Relaxed structures from a DFT study of these cases:
- a 2-atom Nb cluster on bare wurtzite ZnO(10-10)
- a single Nb adatom on bare wurtzite ZnO(10-10)
- a 3-atom Nb cluster on bare wurtzite ZnO(10-10)
- a 4-atom Nb cluster on bare wurtzite ZnO(10-10)
- a 5-atom Nb cluster on bare wurtzite ZnO(10-10)
- a 6-atom Nb cluster on bare wurtzite ZnO(10-10)

They can include metastable forms and reference structures, such as a clean host or a free molecule. Learned potentials proposed many of the starting structures, and made any amorphous part.

A slab (Nb2O64Zn64, net moment 1.1 μB), relaxed in r2SCAN+rVV10 with the first 64 atoms held:
130
Lattice="12.9027 0 0 0 10.3924 0 0 0 27.8" pbc="T T F"
O 1.607 1.972 2
O 4.833 1.972 2
O 8.059 1.972 2
O 11.284 1.972 2
O 1.607 7.168 2
O 4.833 7.168 2
O 8.059 7.168 2
O 11.284 7.168 2
Zn 1.607 0.163 2.344
Zn 4.833 0.163 2.344
Zn 8.059 0.163 2.344
Zn 11.284 0.163 2.344
Zn 1.607 5.359 2.344
Zn 4.833 5.359 2.344
Zn 8.059 5.359 2.344
Zn 11.284 5.359 2.344
Zn 3.22 2.578 2.815
Zn 6.446 2.578 2.815
Zn 9.671 2.578 2.815
Zn 12.897 2.578 2.815
Zn 3.22 7.774 2.815
Zn 6.446 7.774 2.815
Zn 9.671 7.774 2.815
Zn 12.897 7.774 2.815
O 3.22 4.541 2.964
O 6.446 4.541 2.964
O 9.671 4.541 2.964
O 12.897 4.541 2.964
O 3.22 9.737 2.964
O 6.446 9.737 2.964
O 9.671 9.737 2.964
O 12.897 9.737 2.964
O 3.22 1.941 4.765
O 6.446 1.941 4.765
O 9.671 1.941 4.765
O 12.897 1.941 4.765
O 3.22 7.137 4.765
O 6.446 7.137 4.765
O 9.671 7.137 4.765
O 12.897 7.137 4.765
Zn 3.22 5.179 4.878
Zn 6.446 5.179 4.878
Zn 9.671 5.179 4.878
Zn 12.897 5.179 4.878
Zn 3.22 10.376 4.878
Zn 6.446 10.376 4.878
Zn 9.671 10.376 4.878
Zn 12.897 10.376 4.878
Zn 1.607 2.556 5.675
Zn 4.833 2.556 5.675
Zn 8.059 2.556 5.675
Zn 11.284 2.556 5.675
Zn 1.607 7.752 5.675
Zn 4.833 7.752 5.675
Zn 8.059 7.752 5.675
Zn 11.284 7.752 5.675
O 1.607 4.53 5.758
O 4.833 4.53 5.758
O 8.059 4.53 5.758
O 11.284 4.53 5.758
O 1.607 9.726 5.758
O 4.833 9.726 5.758
O 8.059 9.726 5.758
O 11.284 9.726 5.758
O 1.618 1.943 7.566
O 4.836 1.925 7.556
O 8.048 1.925 7.587
O 11.315 1.95 7.607
Zn 1.588 5.175 7.628
Zn 4.855 5.167 7.612
Zn 8.052 5.164 7.641
Zn 11.269 5.16 7.623
O 1.578 7.146 7.578
O 4.855 7.137 7.562
O 8.055 7.144 7.58
O 11.286 7.139 7.573
Zn 4.867 10.35 7.607
Zn 1.589 10.367 7.598
Zn 11.285 10.362 7.646
Zn 8.046 10.336 7.652
Zn 6.431 2.602 8.439
Zn 9.669 2.6 8.439
Zn 3.237 2.651 8.367
Zn 3.226 7.708 8.425
Zn 12.877 7.842 8.433
Zn 0.034 2.583 8.483
O 3.216 4.592 8.544
Zn 6.451 7.768 8.478
Zn 9.671 7.77 8.462
O 3.22 9.681 8.462
O 6.441 4.547 8.553
O 12.891 4.545 8.572
O 9.667 4.557 8.565
O 6.42 9.744 8.631
O 9.674 9.737 8.573
O 0.021 9.801 8.623
Zn 3.198 10.368 10.243
O 3.253 1.941 10.263
O 6.296 2.007 10.396
O 9.653 1.961 10.376
Zn 12.678 5.28 10.407
O 3.294 7.065 10.36
O 6.407 7.095 10.402
O 9.686 7.156 10.409
O 12.826 7.22 10.365
O 0.252 2.022 10.494
Zn 3.624 5.121 10.498
Zn 9.6 5.17 10.517
Zn 9.632 10.388 10.499
Zn 0.107 0.011 10.556
Zn 6.378 0.011 10.552
Zn 6.212 5.085 10.552
Zn 11.342 2.658 10.972
Zn 8.027 2.774 10.966
Zn 1.633 7.753 10.972
Zn 8.031 7.926 10.986
Zn 4.848 7.992 11.002
Zn 11.236 8.1 10.998
Nb 1.859 3.136 11.273
O 11.22 4.482 11.296
O 7.937 4.593 11.268
O 8.006 9.759 11.304
O 11.325 9.92 11.322
O 1.476 4.916 11.373
O 1.744 9.622 11.379
O 4.676 9.81 11.417
Nb 4.74 2.872 11.473
Zn 2.971 10.152 12.934
O 5.008 2.78 13.224
Zn 3.075 2.083 13.454

A slab (Nb2O64Zn64), relaxed in PBEsol with the first 64 atoms held:
130
Lattice="12.9027 0 0 0 10.3924 0 0 0 27.8" pbc="T T F"
O 1.607 1.972 2
O 4.833 1.972 2
O 8.059 1.972 2
O 11.284 1.972 2
O 1.607 7.168 2
O 4.833 7.168 2
O 8.059 7.168 2
O 11.284 7.168 2
Zn 1.607 0.163 2.344
Zn 4.833 0.163 2.344
Zn 8.059 0.163 2.344
Zn 11.284 0.163 2.344
Zn 1.607 5.359 2.344
Zn 4.833 5.359 2.344
Zn 8.059 5.359 2.344
Zn 11.284 5.359 2.344
Zn 3.22 2.578 2.815
Zn 6.446 2.578 2.815
Zn 9.671 2.578 2.815
Zn 12.897 2.578 2.815
Zn 3.22 7.774 2.815
Zn 6.446 7.774 2.815
Zn 9.671 7.774 2.815
Zn 12.897 7.774 2.815
O 3.22 4.541 2.964
O 6.446 4.541 2.964
O 9.671 4.541 2.964
O 12.897 4.541 2.964
O 3.22 9.737 2.964
O 6.446 9.737 2.964
O 9.671 9.737 2.964
O 12.897 9.737 2.964
O 3.22 1.941 4.765
O 6.446 1.941 4.765
O 9.671 1.941 4.765
O 12.897 1.941 4.765
O 3.22 7.137 4.765
O 6.446 7.137 4.765
O 9.671 7.137 4.765
O 12.897 7.137 4.765
Zn 3.22 5.179 4.878
Zn 6.446 5.179 4.878
Zn 9.671 5.179 4.878
Zn 12.897 5.179 4.878
Zn 3.22 10.376 4.878
Zn 6.446 10.376 4.878
Zn 9.671 10.376 4.878
Zn 12.897 10.376 4.878
Zn 1.607 2.556 5.675
Zn 4.833 2.556 5.675
Zn 8.059 2.556 5.675
Zn 11.284 2.556 5.675
Zn 1.607 7.752 5.675
Zn 4.833 7.752 5.675
Zn 8.059 7.752 5.675
Zn 11.284 7.752 5.675
O 1.607 4.53 5.758
O 4.833 4.53 5.758
O 8.059 4.53 5.758
O 11.284 4.53 5.758
O 1.607 9.726 5.758
O 4.833 9.726 5.758
O 8.059 9.726 5.758
O 11.284 9.726 5.758
Zn 4.746 0.017 7.572
Zn 8.145 0.017 7.572
O 1.633 1.941 7.581
O 11.259 1.941 7.581
O 4.829 1.979 7.594
O 8.062 1.979 7.594
Zn 4.79 5.148 7.605
Zn 8.101 5.148 7.606
O 1.619 7.139 7.598
O 4.79 7.113 7.574
O 8.101 7.113 7.574
O 11.272 7.139 7.598
Zn 1.598 5.159 7.65
Zn 11.293 5.159 7.65
Zn 1.608 10.351 7.652
Zn 11.283 10.351 7.652
Zn 6.446 7.7 8.348
O 6.446 9.657 8.25
Zn 12.897 2.572 8.422
Zn 3.225 2.619 8.496
Zn 6.446 2.611 8.474
Zn 9.666 2.619 8.496
Zn 3.216 7.796 8.499
Zn 9.675 7.796 8.499
Zn 12.897 7.792 8.462
O 12.897 4.542 8.627
O 6.446 4.57 8.568
O 12.897 9.755 8.605
O 3.234 4.585 8.652
O 9.657 4.585 8.652
O 3.245 9.768 8.651
O 9.646 9.768 8.652
Zn 6.446 10.086 10.038
O 6.446 1.722 10.243
Zn 6.446 5.393 10.285
O 12.897 1.922 10.363
O 3.115 2.034 10.409
O 9.777 2.034 10.409
O 12.897 7.176 10.414
O 6.446 7.323 10.409
Zn 3.245 5.219 10.531
Zn 9.646 5.22 10.531
O 3.293 7.188 10.484
O 9.598 7.188 10.484
Zn 3.217 0.068 10.55
Zn 9.674 0.068 10.55
Zn 12.897 5.229 10.556
Zn 12.897 10.352 10.561
Zn 1.489 2.866 10.999
Zn 11.402 2.866 10.999
Zn 1.613 7.985 11.022
Zn 11.278 7.985 11.022
Zn 4.813 8.128 11.102
Zn 8.078 8.128 11.102
O 1.65 4.656 11.431
O 11.241 4.656 11.431
O 1.645 9.796 11.405
O 11.246 9.796 11.405
O 5 9.995 11.439
O 7.891 9.995 11.439
O 4.984 4.688 11.565
O 7.908 4.688 11.565
Zn 4.261 2.608 11.796
Zn 8.63 2.608 11.796
Nb 6.446 1.336 12.054
Nb 6.446 3.916 12.606

A slab (Nb2O64Zn64), relaxed in rev-vdW-DF2 with the first 64 atoms held:
130
Lattice="12.9027 0 0 0 10.3924 0 0 0 27.8" pbc="T T F"
O 1.607 1.972 2
O 4.833 1.972 2
O 8.059 1.972 2
O 11.284 1.972 2
O 1.607 7.168 2
O 4.833 7.168 2
O 8.059 7.168 2
O 11.284 7.168 2
Zn 1.607 0.163 2.344
Zn 4.833 0.163 2.344
Zn 8.059 0.163 2.344
Zn 11.284 0.163 2.344
Zn 1.607 5.359 2.344
Zn 4.833 5.359 2.344
Zn 8.059 5.359 2.344
Zn 11.284 5.359 2.344
Zn 3.22 2.578 2.815
Zn 6.446 2.578 2.815
Zn 9.671 2.578 2.815
Zn 12.897 2.578 2.815
Zn 3.22 7.774 2.815
Zn 6.446 7.774 2.815
Zn 9.671 7.774 2.815
Zn 12.897 7.774 2.815
O 3.22 4.541 2.964
O 6.446 4.541 2.964
O 9.671 4.541 2.964
O 12.897 4.541 2.964
O 3.22 9.737 2.964
O 6.446 9.737 2.964
O 9.671 9.737 2.964
O 12.897 9.737 2.964
O 3.22 1.941 4.765
O 6.446 1.941 4.765
O 9.671 1.941 4.765
O 12.897 1.941 4.765
O 3.22 7.137 4.765
O 6.446 7.137 4.765
O 9.671 7.137 4.765
O 12.897 7.137 4.765
Zn 3.22 5.179 4.878
Zn 6.446 5.179 4.878
Zn 9.671 5.179 4.878
Zn 12.897 5.179 4.878
Zn 3.22 10.376 4.878
Zn 6.446 10.376 4.878
Zn 9.671 10.376 4.878
Zn 12.897 10.376 4.878
Zn 1.607 2.556 5.675
Zn 4.833 2.556 5.675
Zn 8.059 2.556 5.675
Zn 11.284 2.556 5.675
Zn 1.607 7.752 5.675
Zn 4.833 7.752 5.675
Zn 8.059 7.752 5.675
Zn 11.284 7.752 5.675
O 1.607 4.53 5.758
O 4.833 4.53 5.758
O 8.059 4.53 5.758
O 11.284 4.53 5.758
O 1.607 9.726 5.758
O 4.833 9.726 5.758
O 8.059 9.726 5.758
O 11.284 9.726 5.758
Zn 4.744 0.006 7.595
Zn 8.147 0.006 7.595
O 1.637 1.945 7.605
O 11.254 1.945 7.605
O 4.829 1.98 7.616
O 8.063 1.98 7.616
Zn 4.785 5.135 7.629
Zn 8.106 5.135 7.63
O 1.619 7.14 7.619
O 4.788 7.111 7.592
O 8.104 7.111 7.592
O 11.272 7.14 7.619
Zn 1.598 5.149 7.678
Zn 11.293 5.149 7.678
Zn 1.606 10.344 7.679
Zn 11.286 10.344 7.679
O 6.446 9.655 8.301
Zn 6.446 7.684 8.4
Zn 6.446 2.588 8.541
Zn 12.897 2.559 8.483
Zn 12.897 7.772 8.529
Zn 3.228 2.598 8.578
Zn 9.663 2.598 8.578
O 6.446 4.562 8.612
Zn 3.216 7.778 8.566
Zn 9.675 7.778 8.566
O 12.897 4.542 8.68
O 3.234 4.58 8.706
O 9.658 4.58 8.706
O 12.897 9.749 8.658
O 3.245 9.763 8.701
O 9.646 9.763 8.701
Zn 6.446 10.055 10.106
O 6.446 1.717 10.34
Zn 6.446 5.365 10.348
O 12.897 1.91 10.43
O 3.136 2.028 10.505
O 9.755 2.028 10.505
O 12.897 7.165 10.494
O 6.446 7.311 10.469
Zn 3.22 0.049 10.617
Zn 9.672 0.049 10.617
Zn 3.241 5.189 10.609
Zn 9.651 5.189 10.61
Zn 12.897 5.203 10.635
O 3.296 7.174 10.558
O 9.596 7.174 10.558
Zn 12.897 10.327 10.636
Zn 1.492 2.809 11.164
Zn 11.399 2.809 11.164
Zn 1.616 7.943 11.191
Zn 11.275 7.943 11.191
Zn 4.821 8.071 11.277
Zn 8.071 8.072 11.277
O 1.648 4.63 11.54
O 11.243 4.63 11.54
O 1.649 9.781 11.511
O 11.242 9.781 11.511
O 5.007 9.97 11.535
O 7.884 9.97 11.536
O 4.986 4.692 11.679
O 7.906 4.693 11.679
Zn 4.202 2.548 12.027
Zn 8.689 2.548 12.028
Nb 6.446 1.307 12.149
Nb 6.446 3.94 12.719

A slab (Nb3O64Zn64, net moment 1 μB), relaxed in r2SCAN+rVV10 with the first 64 atoms held:
131
Lattice="12.9027 0 0 0 10.3924 0 0 0 27.8" pbc="T T F"
O 1.607 1.972 2
O 4.833 1.972 2
O 8.059 1.972 2
O 11.284 1.972 2
O 1.607 7.168 2
O 4.833 7.168 2
O 8.059 7.168 2
O 11.284 7.168 2
Zn 1.607 0.163 2.344
Zn 4.833 0.163 2.344
Zn 8.059 0.163 2.344
Zn 11.284 0.163 2.344
Zn 1.607 5.359 2.344
Zn 4.833 5.359 2.344
Zn 8.059 5.359 2.344
Zn 11.284 5.359 2.344
Zn 3.22 2.578 2.815
Zn 6.446 2.578 2.815
Zn 9.671 2.578 2.815
Zn 12.897 2.578 2.815
Zn 3.22 7.774 2.815
Zn 6.446 7.774 2.815
Zn 9.671 7.774 2.815
Zn 12.897 7.774 2.815
O 3.22 4.541 2.964
O 6.446 4.541 2.964
O 9.671 4.541 2.964
O 12.897 4.541 2.964
O 3.22 9.737 2.964
O 6.446 9.737 2.964
O 9.671 9.737 2.964
O 12.897 9.737 2.964
O 3.22 1.941 4.765
O 6.446 1.941 4.765
O 9.671 1.941 4.765
O 12.897 1.941 4.765
O 3.22 7.137 4.765
O 6.446 7.137 4.765
O 9.671 7.137 4.765
O 12.897 7.137 4.765
Zn 3.22 5.179 4.878
Zn 6.446 5.179 4.878
Zn 9.671 5.179 4.878
Zn 12.897 5.179 4.878
Zn 3.22 10.376 4.878
Zn 6.446 10.376 4.878
Zn 9.671 10.376 4.878
Zn 12.897 10.376 4.878
Zn 1.607 2.556 5.675
Zn 4.833 2.556 5.675
Zn 8.059 2.556 5.675
Zn 11.284 2.556 5.675
Zn 1.607 7.752 5.675
Zn 4.833 7.752 5.675
Zn 8.059 7.752 5.675
Zn 11.284 7.752 5.675
O 1.607 4.53 5.758
O 4.833 4.53 5.758
O 8.059 4.53 5.758
O 11.284 4.53 5.758
O 1.607 9.726 5.758
O 4.833 9.726 5.758
O 8.059 9.726 5.758
O 11.284 9.726 5.758
O 1.647 1.949 7.558
O 4.811 1.942 7.601
O 8.083 1.942 7.602
O 11.245 1.948 7.557
Zn 1.688 5.2 7.572
Zn 4.836 5.163 7.648
Zn 8.056 5.163 7.648
Zn 11.204 5.2 7.572
O 4.8 7.147 7.609
O 8.092 7.147 7.609
O 1.637 7.155 7.552
O 11.255 7.155 7.552
Zn 1.683 10.382 7.584
Zn 11.209 10.381 7.584
Zn 4.831 10.348 7.656
Zn 8.061 10.348 7.656
O 12.898 4.524 8.328
Zn 12.896 2.576 8.351
Zn 12.898 7.833 8.367
O 12.897 9.787 8.406
Zn 3.206 2.581 8.534
Zn 6.447 2.575 8.464
Zn 9.688 2.582 8.537
Zn 3.183 7.789 8.55
Zn 6.446 7.766 8.468
O 6.446 4.546 8.588
O 3.205 4.556 8.621
O 9.687 4.557 8.619
Zn 9.709 7.789 8.55
O 6.446 9.736 8.587
O 3.202 9.762 8.639
O 9.69 9.762 8.64
Zn 12.896 5.304 10.01
Zn 12.896 0.116 10.139
O 12.898 7.198 10.178
O 12.894 2.042 10.251
O 6.447 1.939 10.408
O 6.446 7.144 10.42
O 3.117 1.978 10.489
O 9.778 1.981 10.492
Zn 3.242 5.21 10.505
Zn 6.446 5.163 10.539
Zn 9.65 5.208 10.504
O 3.114 7.177 10.483
O 9.777 7.176 10.483
Zn 3.187 10.377 10.546
Zn 6.445 10.351 10.534
Zn 9.704 10.381 10.547
Zn 4.812 2.728 11.018
Zn 8.081 2.728 11.02
Zn 4.8 7.936 11.02
Zn 8.091 7.936 11.02
Zn 1.498 2.654 11.315
Zn 11.394 2.652 11.336
O 4.797 9.764 11.35
O 8.095 9.765 11.349
O 4.805 4.556 11.355
O 8.087 4.556 11.354
O 1.465 4.653 11.379
O 11.427 4.657 11.373
O 1.446 9.91 11.448
Zn 1.497 7.499 11.548
Zn 11.393 7.493 11.549
O 11.443 9.914 11.451
Nb 12.896 5.113 12.683
Nb 12.894 9.492 12.67
Nb 12.897 7.227 13.763

A slab (Nb3O64Zn64, net moment 2.2 μB), relaxed in r2SCAN+rVV10 with the first 64 atoms held:
131
Lattice="12.9027 0 0 0 10.3924 0 0 0 27.8" pbc="T T F"
O 1.607 1.972 2
O 4.833 1.972 2
O 8.059 1.972 2
O 11.284 1.972 2
O 1.607 7.168 2
O 4.833 7.168 2
O 8.059 7.168 2
O 11.284 7.168 2
Zn 1.607 0.163 2.344
Zn 4.833 0.163 2.344
Zn 8.059 0.163 2.344
Zn 11.284 0.163 2.344
Zn 1.607 5.359 2.344
Zn 4.833 5.359 2.344
Zn 8.059 5.359 2.344
Zn 11.284 5.359 2.344
Zn 3.22 2.578 2.815
Zn 6.446 2.578 2.815
Zn 9.671 2.578 2.815
Zn 12.897 2.578 2.815
Zn 3.22 7.774 2.815
Zn 6.446 7.774 2.815
Zn 9.671 7.774 2.815
Zn 12.897 7.774 2.815
O 3.22 4.541 2.964
O 6.446 4.541 2.964
O 9.671 4.541 2.964
O 12.897 4.541 2.964
O 3.22 9.737 2.964
O 6.446 9.737 2.964
O 9.671 9.737 2.964
O 12.897 9.737 2.964
O 3.22 1.941 4.765
O 6.446 1.941 4.765
O 9.671 1.941 4.765
O 12.897 1.941 4.765
O 3.22 7.137 4.765
O 6.446 7.137 4.765
O 9.671 7.137 4.765
O 12.897 7.137 4.765
Zn 3.22 5.179 4.878
Zn 6.446 5.179 4.878
Zn 9.671 5.179 4.878
Zn 12.897 5.179 4.878
Zn 3.22 10.376 4.878
Zn 6.446 10.376 4.878
Zn 9.671 10.376 4.878
Zn 12.897 10.376 4.878
Zn 1.607 2.556 5.675
Zn 4.833 2.556 5.675
Zn 8.059 2.556 5.675
Zn 11.284 2.556 5.675
Zn 1.607 7.752 5.675
Zn 4.833 7.752 5.675
Zn 8.059 7.752 5.675
Zn 11.284 7.752 5.675
O 1.607 4.53 5.758
O 4.833 4.53 5.758
O 8.059 4.53 5.758
O 11.284 4.53 5.758
O 1.607 9.726 5.758
O 4.833 9.726 5.758
O 8.059 9.726 5.758
O 11.284 9.726 5.758
O 1.625 1.951 7.546
O 11.266 1.951 7.546
O 4.823 1.931 7.572
O 8.068 1.931 7.572
Zn 1.654 5.168 7.608
Zn 11.238 5.168 7.608
O 1.635 7.132 7.568
O 4.822 7.13 7.589
O 8.07 7.13 7.589
O 11.257 7.132 7.568
Zn 1.66 10.378 7.594
Zn 11.232 10.378 7.594
Zn 4.831 5.147 7.658
Zn 8.061 5.147 7.658
Zn 4.822 10.343 7.655
Zn 8.07 10.343 7.656
Zn 12.897 2.658 8.361
Zn 12.897 7.707 8.409
O 12.897 9.662 8.373
Zn 3.216 2.608 8.453
Zn 6.446 2.554 8.454
Zn 9.676 2.607 8.453
O 12.897 4.621 8.525
Zn 3.221 7.77 8.496
Zn 6.446 7.783 8.452
Zn 9.671 7.771 8.496
O 6.446 4.524 8.586
O 3.201 4.572 8.641
O 9.691 4.572 8.641
O 3.194 9.74 8.632
O 6.446 9.746 8.585
O 9.698 9.74 8.633
O 12.897 1.931 10.144
Zn 12.896 10.389 10.105
O 3.256 1.976 10.347
O 9.634 1.976 10.348
Zn 12.898 5.274 10.346
O 6.445 1.936 10.4
O 6.446 7.144 10.384
O 12.897 7.244 10.409
Zn 3.22 0.021 10.549
Zn 9.673 0.022 10.55
Zn 6.446 5.181 10.52
O 3.129 7.16 10.46
O 9.762 7.159 10.46
Zn 6.446 10.352 10.544
Zn 3.137 5.17 10.582
Zn 9.754 5.169 10.582
Zn 4.856 2.8 11.003
Zn 8.034 2.799 11.002
Zn 4.817 7.917 11.011
Zn 8.074 7.918 11.012
Zn 1.593 8.106 11.068
Zn 11.297 8.105 11.068
Zn 1.671 2.507 11.237
Zn 11.22 2.508 11.236
O 4.797 4.615 11.353
O 8.095 4.614 11.353
O 4.805 9.739 11.351
O 8.086 9.74 11.352
O 1.455 9.959 11.449
O 1.463 4.542 11.492
O 11.43 4.542 11.493
O 11.436 9.957 11.45
Nb 12.897 0.99 12.632
Nb 12.897 3.721 12.804
Nb 12.898 2.072 14.75

A slab (Nb3O64Zn64, net moment 3 μB), relaxed in r2SCAN+rVV10 with the first 64 atoms held:
131
Lattice="12.9027 0 0 0 10.3924 0 0 0 27.8" pbc="T T F"
O 1.607 1.972 2
O 4.833 1.972 2
O 8.059 1.972 2
O 11.284 1.972 2
O 1.607 7.168 2
O 4.833 7.168 2
O 8.059 7.168 2
O 11.284 7.168 2
Zn 1.607 0.163 2.344
Zn 4.833 0.163 2.344
Zn 8.059 0.163 2.344
Zn 11.284 0.163 2.344
Zn 1.607 5.359 2.344
Zn 4.833 5.359 2.344
Zn 8.059 5.359 2.344
Zn 11.284 5.359 2.344
Zn 3.22 2.578 2.815
Zn 6.446 2.578 2.815
Zn 9.671 2.578 2.815
Zn 12.897 2.578 2.815
Zn 3.22 7.774 2.815
Zn 6.446 7.774 2.815
Zn 9.671 7.774 2.815
Zn 12.897 7.774 2.815
O 3.22 4.541 2.964
O 6.446 4.541 2.964
O 9.671 4.541 2.964
O 12.897 4.541 2.964
O 3.22 9.737 2.964
O 6.446 9.737 2.964
O 9.671 9.737 2.964
O 12.897 9.737 2.964
O 3.22 1.941 4.765
O 6.446 1.941 4.765
O 9.671 1.941 4.765
O 12.897 1.941 4.765
O 3.22 7.137 4.765
O 6.446 7.137 4.765
O 9.671 7.137 4.765
O 12.897 7.137 4.765
Zn 3.22 5.179 4.878
Zn 6.446 5.179 4.878
Zn 9.671 5.179 4.878
Zn 12.897 5.179 4.878
Zn 3.22 10.376 4.878
Zn 6.446 10.376 4.878
Zn 9.671 10.376 4.878
Zn 12.897 10.376 4.878
Zn 1.607 2.556 5.675
Zn 4.833 2.556 5.675
Zn 8.059 2.556 5.675
Zn 11.284 2.556 5.675
Zn 1.607 7.752 5.675
Zn 4.833 7.752 5.675
Zn 8.059 7.752 5.675
Zn 11.284 7.752 5.675
O 1.607 4.53 5.758
O 4.833 4.53 5.758
O 8.059 4.53 5.758
O 11.284 4.53 5.758
O 1.607 9.726 5.758
O 4.833 9.726 5.758
O 8.059 9.726 5.758
O 11.284 9.726 5.758
Zn 1.689 0.003 7.572
Zn 11.203 0.003 7.572
O 1.637 1.959 7.551
O 4.799 1.951 7.609
O 8.093 1.951 7.609
O 11.254 1.959 7.551
Zn 1.682 5.184 7.586
Zn 11.21 5.185 7.585
O 1.65 7.143 7.553
O 4.805 7.141 7.606
O 8.083 7.141 7.605
O 11.243 7.144 7.555
Zn 4.834 10.357 7.648
Zn 8.057 10.358 7.648
Zn 4.829 5.154 7.656
Zn 8.062 5.154 7.656
Zn 12.899 7.77 8.346
O 12.897 9.719 8.322
Zn 12.897 2.633 8.369
O 12.897 4.585 8.404
Zn 3.182 2.594 8.55
Zn 6.446 2.57 8.465
Zn 3.197 7.775 8.549
Zn 6.444 7.773 8.465
Zn 9.691 7.776 8.543
Zn 9.71 2.594 8.55
O 6.446 4.54 8.583
O 3.202 4.567 8.641
O 9.69 4.566 8.641
O 6.446 9.744 8.585
O 3.205 9.751 8.617
O 9.687 9.752 8.619
Zn 12.899 0.098 10.008
Zn 12.899 5.306 10.14
O 12.895 1.994 10.179
O -0.001 7.23 10.234
O 6.446 1.948 10.416
O 6.444 7.139 10.409
Zn 3.237 0.001 10.505
Zn 9.656 0.003 10.507
O 3.119 1.974 10.478
O 9.773 1.975 10.48
Zn 3.184 5.191 10.549
Zn 6.446 5.157 10.53
Zn 9.709 5.188 10.55
O 3.097 7.181 10.505
O 9.787 7.18 10.5
Zn 6.446 10.357 10.538
Zn 4.801 2.742 11.013
Zn 8.09 2.742 11.014
Zn 4.802 7.918 11.021
Zn 8.084 7.92 11.018
O 4.797 4.569 11.343
O 8.095 4.57 11.343
Zn 11.42 7.836 11.343
O 4.806 9.749 11.349
O 8.086 9.749 11.35
O 1.451 4.7 11.443
O 11.443 4.714 11.449
Zn 1.468 7.829 11.38
O 1.466 9.85 11.363
O 11.427 9.844 11.37
Zn 1.505 2.291 11.541
Zn 11.388 2.29 11.544
Nb 12.9 4.283 12.665
Nb 0.001 10.297 12.68
Nb 12.897 2.023 13.744

A slab (Nb3O64Zn64, net moment 0.3 μB), relaxed in r2SCAN+rVV10 with the first 64 atoms held:
131
Lattice="12.9027 0 0 0 10.3924 0 0 0 27.8" pbc="T T F"
O 1.607 1.972 2
O 4.833 1.972 2
O 8.059 1.972 2
O 11.284 1.972 2
O 1.607 7.168 2
O 4.833 7.168 2
O 8.059 7.168 2
O 11.284 7.168 2
Zn 1.607 0.163 2.344
Zn 4.833 0.163 2.344
Zn 8.059 0.163 2.344
Zn 11.284 0.163 2.344
Zn 1.607 5.359 2.344
Zn 4.833 5.359 2.344
Zn 8.059 5.359 2.344
Zn 11.284 5.359 2.344
Zn 3.22 2.578 2.815
Zn 6.446 2.578 2.815
Zn 9.671 2.578 2.815
Zn 12.897 2.578 2.815
Zn 3.22 7.774 2.815
Zn 6.446 7.774 2.815
Zn 9.671 7.774 2.815
Zn 12.897 7.774 2.815
O 3.22 4.541 2.964
O 6.446 4.541 2.964
O 9.671 4.541 2.964
O 12.897 4.541 2.964
O 3.22 9.737 2.964
O 6.446 9.737 2.964
O 9.671 9.737 2.964
O 12.897 9.737 2.964
O 3.22 1.941 4.765
O 6.446 1.941 4.765
O 9.671 1.941 4.765
O 12.897 1.941 4.765
O 3.22 7.137 4.765
O 6.446 7.137 4.765
O 9.671 7.137 4.765
O 12.897 7.137 4.765
Zn 3.22 5.179 4.878
Zn 6.446 5.179 4.878
Zn 9.671 5.179 4.878
Zn 12.897 5.179 4.878
Zn 3.22 10.376 4.878
Zn 6.446 10.376 4.878
Zn 9.671 10.376 4.878
Zn 12.897 10.376 4.878
Zn 1.607 2.556 5.675
Zn 4.833 2.556 5.675
Zn 8.059 2.556 5.675
Zn 11.284 2.556 5.675
Zn 1.607 7.752 5.675
Zn 4.833 7.752 5.675
Zn 8.059 7.752 5.675
Zn 11.284 7.752 5.675
O 1.607 4.53 5.758
O 4.833 4.53 5.758
O 8.059 4.53 5.758
O 11.284 4.53 5.758
O 1.607 9.726 5.758
O 4.833 9.726 5.758
O 8.059 9.726 5.758
O 11.284 9.726 5.758
O 1.573 1.917 7.561
O 4.885 1.914 7.558
O 8.056 1.946 7.586
O 11.298 1.943 7.585
Zn 1.535 5.218 7.572
Zn 4.922 5.224 7.561
Zn 11.294 5.17 7.65
O 8.025 7.141 7.579
O 11.314 7.15 7.589
O 1.601 7.173 7.584
O 4.799 7.178 7.597
Zn 1.571 10.34 7.603
Zn 4.889 10.338 7.602
Zn 8.062 10.356 7.648
Zn 11.285 10.351 7.646
Zn 8.052 5.161 7.654
O 3.23 4.458 8.246
Zn 3.231 2.51 8.337
Zn 9.678 2.603 8.443
Zn 9.665 7.771 8.422
Zn 6.455 2.603 8.477
Zn 12.898 2.603 8.47
Zn 0.019 7.807 8.527
Zn 6.416 7.809 8.481
O 3.232 9.756 8.495
O 0.022 4.572 8.627
O 6.418 4.572 8.642
O 9.675 4.564 8.581
Zn 3.187 7.791 8.572
O 9.674 9.74 8.589
O 0.007 9.776 8.618
O 6.444 9.774 8.637
Zn 3.304 5.098 9.974
Zn 3.269 0.117 10.244
O 3.244 2.071 10.332
O 0.071 1.986 10.427
O 6.411 1.99 10.431
O 9.688 1.989 10.382
O 3.08 7.012 10.358
O 9.636 7.142 10.361
O 6.452 7.222 10.395
O 12.822 7.243 10.437
Zn 0.053 0.003 10.516
Zn 6.416 0.016 10.545
Zn 9.675 0.031 10.514
Zn 9.687 5.177 10.536
Zn 0.037 5.28 10.536
Zn 6.429 5.257 10.565
Zn 8.069 2.785 11.004
Zn 11.313 2.781 10.998
Zn 1.633 2.878 11.007
Zn 8.082 8.023 10.995
Zn 11.165 8.037 11
Zn 4.848 2.854 11.059
O 11.343 4.598 11.336
O 1.81 4.729 11.321
O 8.035 4.601 11.353
O 4.68 4.7 11.428
O 8.044 9.833 11.365
O 11.325 9.847 11.35
O 1.766 9.86 11.393
Zn 5.075 7.845 11.547
O 4.724 9.892 11.487
Zn 0.927 7.825 11.956
Nb 3.175 6.236 12.283
Nb 3.122 9.196 12.699
Nb 2.245 7.366 14.188
